Calculated properties

Compound & Space group & System & Method & ΔHf [eV atom⁻¹] \\
\hline
EuBr₂F & P6₃/mmc & - & r2SCAN+rVV10 & -2.6 \\
cubic BaSnO₃ & Pm3̄m & - & r²SCAN & -2.5 \\
L12 ScIr3 & Pm-3m & - & r²SCAN & -0.7 \\
Sc₃ZrN₄ & Cmmm & - & r²SCAN & -2.2 \\
MoₓSn₁₋ₓNi₃ (x = 0.25) & Pmmn & random alloy & r²SCAN & -0.1 \\
Ba6Au2Al & Fmmm & - & r2SCAN+rVV10 & -0.4 \\
La0.75Y0.25AgSb2 & P4/nmm & random alloy & r2SCAN+rVV10 & -0.8 \\
Ba₂AgAl & R3m & - & r2SCAN+rVV10 & -0.2 \\
Mg₃WN₄ & Pmn2₁ & - & r²SCAN & -1.1 \\
YVₓAl₁₋ₓO₃ (x = 0.625) & Pnma & random alloy & r2SCAN+U & -3.4 \\
EuAuAs & P6₃/mmc & - & r²SCAN & -1.1 \\
Heusler Fe₂VSi & - & - & r²SCAN & -0.4 \\
BaCuP & P6₃/mmc & - & r²SCAN & -0.9 \\
Ni0.333Mg0.667Ta2O6 & P42/mnm & random alloy & r2SCAN+U & -3.1 \\
InP₃ & R3̄m & - & r²SCAN & -0.1 \\
NiAu₂Bi₄ & R3̄m & - & r2SCAN+rVV10 & 0.0 \\